DD-RSH-CAM run on Ga3AlP4 [P-43m], Rh on Al's site, an ordered alloy finished: distance from the Rh atom to its nearest neighbour, P (charge -2) = 2.30 Å, displacement of the Rh atom from the lattice site (charge -2) = 0.20 Å